Computed values

Crystal	Symmetry	Case	Theory	Defect formation enthalpy ΔH_f [eV]
1T-HfS2	P-3m1, #164	neutral S_i center, 27-atom cell, S-rich growth conditions	PBE+D3(BJ)	1.56